Computed values

| formula | space group | system | method | remark | magnetic moment per atom [μB/atom] |
|---|---|---|---|---|---|
| S$_3$SeVW | P3m1, no. 156 | at 6 GPa | r2SCAN+D3(BJ)-ATM | - | 0.15 |
| MnFeS2 | P-4m2 | -1% biaxial strain in the (001) plane | LDA | not the ground state | 0.09 |
| CoCuNiW | F$\bar{4}$3m, no. 216 | - | WC | doubtful | 0.26 |
| wolframite-type MnMoO$_4$ | - | - | PBEsol+SOC | not the ground state | 0.83 |
| CaLa$_2$O$_6$Rh | R$\bar{3}$, no. 148 | -2.25% biaxial strain in the (0001) plane | r²SCAN | - | 0.10 |
| HfMnTe$_4$ | P$\bar{3}$m1, no. 164 | - | rev-vdW-DF2 | - | 0.46 |
| Ag$_3$Co$_3$NiRu | P1, no. 1 | P1 order with 40% unlike pairs | r²SCAN | - | 1.04 |
| Mn$_2$ScSn$_2$ | I4/mmm, no. 139 | - | r²SCAN | not the ground state | 1.54 |